r2SCAN meta-GGA run on BiCo3 [I4/mmm] finished: bulk modulus B_0 = 121 GPa
DFT (PBEsol) run on GaAlSc3N5 [Imm2] finished: bulk modulus B_0 = 217 GPa
r2SCAN meta-GGA run on Nb3Ta2 [I4/mmm] finished: bulk modulus B_0 = 186 GPa
SevenNet-0 (machine-learned potential) run on Mo6W2Nb3Ta [Immm] finished: bulk modulus B_0 = 246 GPa